Crystal	Case	Theory	Remark	Removal energy of the most easily removed site found, with surface species providing any ligands [eV]
germanium (111) surface, fully chlorine-terminated with one Cl per top Ge atom, after adsorbing 6.4 Cl per nm²	removal of one surface atom as GeCl3(g), 1.25 nm² cell	rev-vdW-DF2//r²SCAN+rVV10	not checked against measurements; a rebuilt layer, which a real surface needn't reach; an upper bound	2.02